DFT results

[DFT-PBE] M'-yttrium orthotantalate [P2/c, no. 13]: average distance between Ta and its 4 nearest neighbours = 1.935 Å
[DFT-r2SCAN] Y2TaNbO8 [C2]: average distance between Ta and its 4 nearest neighbours = 1.898 Å, average distance between Nb and its 4 nearest neighbours = 1.890 Å